Computed values

r²SCAN-D4/SMD//B3LYP-D4 gives the aqueous cleavage of the Si-O bond of Si(OH)3-OHf(OH)3 (a cluster model of a silicate of Hf) by acid hydrolysis with H3O⁺ (3 further explicit waters, etchant at 1 mol/L, associative path) (remark: this method missed its lab check; the metal has fewer neighbors than in many solids, so may react far more easily than its film; the metal may hold too few waters; forms with a further bridge, which can be much lower, were left out) a Gibbs energy barrier at 25 °C (largest rise from the reactants or any minimum reached first) of 72.5 kJ/mol and a log10 of the Eyring rate per bond in s⁻¹ (25 °C, 1 mol/L of etchant) of 0.1.